When an added O atom (bonded to 1 H at 0.96 Å and 1 Si at 1.69 Å with an angle of 110°; 0.9 Å into the Si from the interface) at a regular Si-Si bond with added H and OH (charge 0; 1.0 Å into the Si from the interface) in a stack of nitrided SiO2 on Si(001) is calculated with PBEsol ΔSCF on HSE06 geometries (remark: atoms' shifts narrowly missed their lab check; one small model of the interface; includes this model's interface dipole), the oxygen 1s binding energy minus its average over the interior of the amorphous SiO2 lacking the defect is -0.43 eV, the initial-state contribution to the O 1s core-level shift relative to the mean line position inside defect-free amorphous SiO2 is 0.46 eV and the final-state contribution to the O 1s core-level shift relative to the mean line inside defect-free amorphous SiO2 is -0.89 eV.